## PbAu2S2 (I41/amd)
optB86b-vdW results
calculated band gap: 0.9 eV